hybrid DFT (HSE06) gives a Ga dangling bond backed by two As atoms and one O atom near the Al2O3 interface with the cation-terminated (001) face of In0.5Ga0.5As (0.5 Å into the In0.5Ga0.5As from interface 1, the upper cation-terminated (001) face of In0.5Ga0.5As against Al2O3, total charge 0, reaction: among the atoms of Ga-H + HCl, a step that breaks Cl-H and forms In-Cl, Al-O and H-H) (remark: one path at one site in one model; a more direct path may be much lower; the H2 is bound to the site; an end point may not be fully relaxed; not checked against measurements) a relative energy of the transition structure (zero: neutral passivated defect alone + gaseous HCl) of 0.36 eV.